Simulation summary

[r2SCAN+U] K4BiPu3O12 [P-1]: ΔHf = -2.41 eV per atom
[r2SCAN+U] ZnNiAu2O6 [C2/c]: Zn 3d orbital occupancy per atom = 9.9, barycentre of the filled part of the Zn 3d band referenced to the Fermi energy = -4.98 eV, Ni 3d orbital occupancy per atom = 8.1, barycentre of the filled part of the Ni 3d band referenced to the Fermi energy = -3.27 eV, Au 5d orbital occupancy per atom = 8.6, barycentre of the filled part of the Au 5d band referenced to the Fermi energy = -4.39 eV
[DFT (r2SCAN)] CrPt9Sn2 [P4/mmm]: bulk resistivity times mean free path along the axis where the product is largest = 21.8 ×10⁻¹⁶ Ω m², degree of spin polarization of the current = 21 %
[r2SCAN+rVV10] ordered Ba3AsSe0.5S0.5 [P2_1/c]: EFG Vzz (As) = -5.18 ×10²¹ V/m², EFG asymmetry (As) = 0.95, modulus of the arsenic nuclear quadrupole coupling e²Qq/h = 39.0 MHz, frequency of the uppermost As NQR line = 22.2 MHz, EFG Vzz (Se) = -2.85 ×10²¹ V/m², EFG asymmetry (Se) = 0.65
[r2SCAN+U] CsAgNpCl6 [Imma]: average Bader volume per Cs atom = 41.1 Å^3, average Bader volume per Ag atom = 24.9 Å^3, average Bader volume per Np atom = 18.5 Å^3, average Bader volume per Cl atom = 34.6 Å^3
[r2SCAN+rVV10] TlTmSnBr6 [P312]: ΔHf = -1.41 eV per atom
[DFT (r2SCAN)] Zn4Ga5Al2 [C2/m]: Zn 3d orbital occupancy per atom = 9.9, barycentre of the filled part of the Zn 3d band referenced to the Fermi energy = -7.96 eV, Ga 4s orbital occupancy per atom = 1.3, barycentre of the filled part of the Ga 4s band referenced to the Fermi energy = -6.04 eV, Ga 4p orbital occupancy per atom = 2.2, barycentre of the filled part of the Ga 4p band referenced to the Fermi energy = -4.14 eV
[DFT (r2SCAN)] La2Rh3Cu [R-3m]: ΔHf = -0.64 eV per atom
[DFT (r2SCAN)] Hf2ZrIn [P4/mmm]: Hf 5d orbital occupancy per atom = 3.0, barycentre of the filled part of the Hf 5d band referenced to the Fermi energy = -1.54 eV, Zr 4d orbital occupancy per atom = 3.1, barycentre of the filled part of the Zr 4d band referenced to the Fermi energy = -1.53 eV, In 5s orbital occupancy per atom = 1.1, barycentre of the filled part of the In 5s band referenced to the Fermi energy = -6.47 eV
[r2SCAN+U] CsIn2MoF8 [P-1]: EFG Vzz (Cs) = -4.98 ×10²¹ V/m², EFG asymmetry (Cs) = 0.43, modulus of the cesium nuclear quadrupole coupling e²Qq/h = 0.413 MHz, frequency of the uppermost Cs NQR line = 0.087 MHz, EFG Vzz (In) = -26.8 ×10²¹ V/m², EFG asymmetry (In) = 0.26
[DFT (r2SCAN)] ZrFeP [P4/nmm]: Zr 4d orbital occupancy per atom = 3.3, barycentre of the filled part of the Zr 4d band referenced to the Fermi energy = -2.83 eV, Fe 3d orbital occupancy per atom = 6.8, barycentre of the filled part of the Fe 3d band referenced to the Fermi energy = -3.02 eV, P 3p orbital occupancy per atom = 3.8, barycentre of the filled part of the P 3p band referenced to the Fermi energy = -4.95 eV
[r2SCAN+rVV10] C20H14ClNO3 [P-1]: energy separation between the two highest valence bands = 0.02 eV
[DFT (r2SCAN)] ordered Ba0.5Ca0.5Si [Pmc2_1]: Ba 5d partial density of states at the Fermi level per eV per Ba atom = 0.57, Ca 3d partial density of states at the Fermi level per eV per Ca atom = 0.29, Si 3p partial density of states at the Fermi level per eV per Si atom = 0.18
[DFT (r2SCAN)] V3Co4Ga [P4/mmm]: ε″ (interband, 0.5 eV) = 51, ε″ (interband, 0.75 eV) = 26, ε″ (interband, 1 eV) = 21, ε″ (interband, 1.25 eV) = 23, ε″ (interband, 1.5 eV) = 22, ε″ (interband, 2 eV) = 36
[DFT (r2SCAN)] SrPd2Pt3 [P6/mmm]: ε″ (interband, 0.5 eV) = 86, ε″ (interband, 0.75 eV) = 32, ε″ (interband, 1 eV) = 42, ε″ (interband, 1.25 eV) = 37, ε″ (interband, 1.5 eV) = 27, ε″ (interband, 2 eV) = 21
[r2SCAN+rVV10] (C4H4N2)(C2I2F4) [P-1]: EFG Vzz (N) = -9.44 ×10²¹ V/m², EFG asymmetry (N) = 0.48, modulus of the nitrogen nuclear quadrupole coupling e²Qq/h = 4.66 MHz, frequency of the uppermost N NQR line = 4.05 MHz, EFG Vzz (I) = 125 ×10²¹ V/m², EFG asymmetry (I) = 0.01